DFT-PBE run on B2 KCl (Pm-3m), (110) surface, 10.9 Å film finished: mean distance to the nearest neighbour = 3.280 Å, distance between the film's outermost nuclei = 8.140 Å, shortest distance between two atoms = 3.259 Å
DFT-PBE run on Hf3Sb (P63/mmc), (0001) surface, 5.2 Å film finished: mean distance to the nearest neighbour = 2.996 Å, distance between the film's outermost nuclei = 3.111 Å, shortest distance between two atoms = 2.949 Å
DFT-PBEsol run on TiCrSb2 (P-3m1), (11-20) face, 8.1 Å film finished: mean distance to the nearest neighbour = 2.680 Å, distance between the film's outermost nuclei = 6.267 Å, shortest distance between two atoms = 2.659 Å
DFT-PBEsol run on TiNiSi2 (Pmn21), (100) surface, 5.7 Å film finished: mean distance to the nearest neighbour = 2.393 Å, distance between the film's outermost nuclei = 4.067 Å, shortest distance between two atoms = 2.287 Å
DFT-PBEsol run on Ta2WMo2 (Fmmm), (010) face, 4.6 Å film finished: mean distance to the nearest neighbour = 2.607 Å, distance between the film's outermost nuclei = 2.313 Å, shortest distance between two atoms = 2.520 Å
DFT-r2SCAN run on CsTlClI (P4mm), (110) surface, 3.4 Å film finished: mean distance to the nearest neighbour = 3.152 Å, distance between the film's outermost nuclei = 0.000 Å, shortest distance between two atoms = 2.773 Å
DFT-PBE run on corundum-type V2O3 (R-3c), (0001) surface, 9.6 Å film finished: mean distance to the nearest neighbour = 1.900 Å, distance between the film's outermost nuclei = 8.354 Å, shortest distance between two atoms = 1.787 Å
DFT-PBEsol run on Cs, (110) slab, about 8 Å thick, with Cd for the outermost Cs finished: mean distance to the nearest neighbour = 3.617 Å, height between the outermost atoms = 2.983 Å, distance from a replaced site to the nearest atom of the rest of the film = 4.885 Å
DFT-PBEsol run on Te2Se (C2), (100) face, 14.4 Å film finished: mean distance to the nearest neighbour = 2.656 Å, distance between the film's outermost nuclei = 12.81 Å, shortest distance between two atoms = 2.586 Å
PBE+D3(BJ) run on WMoTe4 (Cm), sheet, 1 layer finished: mean distance to the nearest neighbour = 2.716 Å, height between the outermost atoms = 3.637 Å, lattice constant a = 3.498 Å, lattice constant b = 6.058 Å
DFT-PBEsol run on Sc2AlN3 (Immm), (001) surface, 4.6 Å film finished: mean distance to the nearest neighbour = 2.083 Å, distance between the film's outermost nuclei = 2.896 Å, shortest distance between two atoms = 2.060 Å
DFT-PBE run on TaNbN (P4/nmm), (100) face, 4.7 Å film finished: mean distance to the nearest neighbour = 2.079 Å, distance between the film's outermost nuclei = 3.201 Å, shortest distance between two atoms = 2.008 Å